## Sc4Pd2NiZn [R-3m], (11-20) surface, 4.6 Å film
optPBE-vdW results
E_vac − EF: 3.5 eV